DFT results

Formula & Space group & System & Functional & Remark & Energy relative to the C2/m order with 46% unlike pairs [meV/atom] \\
\hline
WTa$_3$C$_4$ & P$\bar{1}$ & C2/m order with 42% unlike pairs & r2SCAN+rVV10 & doubtful: it includes the strain energy of another functional's geometry & 6.018 \\
InSc$_3$N$_4$ & C2/m & C2/m order with 38% unlike pairs & GGA-PBEsol & - & -0.371 \\